In2Ga2AlP5 (R3m), (11-20) surface, 6.0 Å film
functional: revPBE+D3(BJ)
remark: doubtful: it includes the strain energy of another functional's geometry
surface energy: 1.1 J/m2

(1 0 0) CaNi2Si2 surface (I4/mmm, No. 139), slab thickness = 4.0 Å
functional: PBE
surface energy: 1.3 J/m2

(0 0 1) rock salt silver monochloride surface, slab thickness = 10.9 Å
functional: PBEsol
surface energy: 0.2 J/m2

(11-20) ordered K0.5Li0.5NbSe2 surface (P-3m1, No. 164), slab thickness = 3.5 Å
functional: PET-OMat-S (machine-learned potential)
surface energy: 0.7 J/m2